Q: What does PBEsol give for Cu self-diffusion along the Σ3 (112)[1-10] symmetric tilt grain boundary in fcc Cu (remark: the same calculation in r2SCAN missed its lab check)?
A: The energy barrier for copper-vacancy migration parallel to [1-10] is 0.39 eV, the energy barrier for copper-vacancy migration parallel to [11-1] is 0.69 eV, the activation energy for Cu self-interstitial migration along [1-10] is 0.39 eV and the activation energy for Cu self-interstitial migration along [11-1] is 0.42 eV.